Computed values

1. amorphous In-Ga-Zn oxide (In:Ga:Zn = 3:2:1), O atom (bonded to 1 In, 1 Ga and 1 Zn; 2.96 Å from the defect) at an O vacancy (charge +2; the missing O was bonded to 3 In; nearest metals In at 2.0 Å, In at 2.3 Å, In at 2.4 Å, Ga at 3.1 Å and Ga at 3.4 Å): HSE06 on r²SCAN geometries (remark: such values missed their lab check; a learned potential made the glass) ¹⁷O C_Q 5.47 MHz
2. amorphous multicomponent oxide with In, Ga and Zn cations in a mole ratio of 1:4:1, O atom (bonded to 1 In and 2 Ga; 2.78 Å from the defect) at interstitial H (charge -1; as H on metal; nearest metals Ga at 1.7 Å, Zn at 1.9 Å, Zn at 2.6 Å, Ga at 3.1 Å and Ga at 3.3 Å): r2SCAN meta-GGA (remark: such values missed their lab check; a learned potential made the glass; usually not the lowest form at this charge) ¹⁷O C_Q 5.20 MHz, η$_{Q}$ 0.48
3. non-crystalline In-Ga oxide of metal composition In:Ga = 1:5, O atom (bonded to 1 In and 2 Ga; 3.67 Å from the defect) at an O vacancy holding two H (charge +2; as one H on metal and a hydroxyl; the missing O was bonded to 3 Ga; nearest metals Ga at 1.9 Å, Ga at 2.2 Å, Ga at 2.3 Å, In at 3.5 Å and Ga at 3.7 Å): HSE06 on r²SCAN geometries (remark: such values missed their lab check; a learned potential made the glass) ¹⁷O C_Q 5.60 MHz
4. non-crystalline Ga-Zn oxide of metal composition Ga:Zn = 1:2, O atom (bonded to 2 Ga and 1 Zn at 1.89 to 2.07 Å), quenched sample no. 7, free of defects: HSE06 on r²SCAN geometries (remark: such values missed their lab check; a learned potential made the glass) ¹⁷O C_Q 4.45 MHz
5. non-crystalline In-Ga oxide of metal composition In:Ga = 2:1, O atom (bonded to 4 In; 3.71 Å from the defect) at an O vacancy (charge +2; the missing O was bonded to 2 In and 1 Ga; nearest metals Ga at 2.0 Å, In at 2.3 Å, In at 2.6 Å, Ga at 2.9 Å and Ga at 3.7 Å): HSE06 on r²SCAN geometries (remark: such values missed their lab check; a learned potential made the glass) ¹⁷O C_Q 3.95 MHz
6. amorphous multicomponent oxide with In, Ga and Zn cations in a mole ratio of 2:3:1, O atom (bonded to 1 In, 1 Ga and 1 Zn; 2.01 Å from the defect) at an O vacancy (charge +2; the missing O was bonded to 3 In; nearest metals In at 2.2 Å, In at 2.4 Å, In at 2.7 Å, Ga at 2.8 Å and Zn at 3.3 Å): LAK on r²SCAN geometries (remark: such values missed their lab check; a learned potential made the glass; the sign means little, as η is near 1) ¹⁷O C_Q 3.18 MHz
7. non-crystalline In-Zn oxide of metal composition In:Zn = 5:1, O atom (bonded to 3 In; 3.33 Å from the defect) at interstitial H (charge -1; as a hydroxyl; nearest metals Zn at 2.3 Å, Zn at 2.6 Å, In at 2.7 Å, In at 2.7 Å and In at 3.0 Å): HSE06 on r²SCAN geometries (remark: such values missed their lab check; a learned potential made the glass; it may ionize in a larger cell; metals trap two of the electrons, and in HSE06 such forms are almost never as stable as charge +1; includes a lasting rearrangement of the glass) ¹⁷O C_Q 3.75 MHz
8. amorphous multicomponent oxide with In, Ga and Zn cations in a mole ratio of 2:1:3, O atom (bonded to 1 In, 1 Ga and 1 Zn; 3.05 Å from the defect) at an O vacancy holding one H (charge +1; as H on metal; the missing O was bonded to 2 In, 1 Ga and 1 Zn; nearest metals Ga at 1.7 Å, In at 2.2 Å, In at 2.5 Å, Zn at 2.5 Å and Ga at 3.2 Å): HSE06 on r²SCAN geometries (remark: such values missed their lab check; a learned potential made the glass) ¹⁷O C_Q 4.50 MHz
9. non-crystalline Ga-Zn oxide of metal composition Ga:Zn = 1:5, O atom (bonded to 2 Ga and 1 Zn; 3.10 Å from the defect) at interstitial H (charge -1; as H on metal; nearest metals Zn at 1.6 Å, Zn at 1.8 Å, Zn at 3.1 Å, Zn at 3.2 Å and Ga at 3.3 Å): r2SCAN meta-GGA (remark: such values missed their lab check; a learned potential made the glass; usually not the lowest form at this charge) ¹⁷O C_Q 3.61 MHz, η$_{Q}$ 0.55
10. non-crystalline In-Zn oxide of metal composition In:Zn = 2:1, O atom (bonded to 4 In; 2.56 Å from the defect) at an O vacancy holding one H (charge +1; as H on metal; the missing O was bonded to 4 In; nearest metals In at 1.9 Å, In at 2.1 Å, In at 2.4 Å, In at 2.6 Å and In at 3.3 Å): LAK on r²SCAN geometries (remark: such values missed their lab check; a learned potential made the glass) ¹⁷O C_Q 1.67 MHz
11. non-crystalline In-Ga oxide of metal composition In:Ga = 1:2, O atom (bonded to 3 Ga; 2.91 Å from the defect) at an O vacancy (charge 0; the missing O was bonded to 3 Ga; nearest metals Ga at 1.6 Å, Ga at 1.7 Å, Ga at 2.3 Å, Ga at 2.9 Å and Ga at 3.1 Å): r2SCAN meta-GGA (remark: such values missed their lab check; a learned potential made the glass) ¹⁷O C_Q 5.85 MHz, η$_{Q}$ 0.25
12. non-crystalline In-Zn oxide of metal composition In:Zn = 1:5, O atom (bonded to 1 In and 3 Zn at 1.99 to 2.08 Å), quenched sample no. 3, free of defects: HSE06 on r²SCAN geometries (remark: such values missed their lab check; a learned potential made the glass) ¹⁷O C_Q -2.67 MHz
13. non-crystalline Ga-Zn oxide of metal composition Ga:Zn = 1:1, O atom (bonded to 1 Ga and 3 Zn; 3.75 Å from the defect) at an O vacancy holding two H (charge +2; as one H on metal and a hydroxyl; the missing O was bonded to 2 Ga and 1 Zn; nearest metals Ga at 1.7 Å, Ga at 1.9 Å, Zn at 2.3 Å, Zn at 2.7 Å and Ga at 3.4 Å): HSE06 on r²SCAN geometries (remark: such values missed their lab check; a learned potential made the glass) ¹⁷O C_Q -3.00 MHz
14. non-crystalline Ga-Zn oxide of metal composition Ga:Zn = 2:1, O atom (bonded to 3 Ga; 3.24 Å from the defect) at an O vacancy holding one H (charge -1; as H on metal; the missing O was bonded to 2 Ga and 2 Zn; nearest metals Ga at 1.6 Å, Ga at 2.1 Å, Zn at 2.4 Å, Zn at 3.3 Å and Zn at 3.4 Å): r2SCAN meta-GGA (remark: such values missed their lab check; a learned potential made the glass; metals trap two of the electrons; includes a lasting rearrangement of the glass) ¹⁷O C_Q 6.27 MHz, η$_{Q}$ 0.20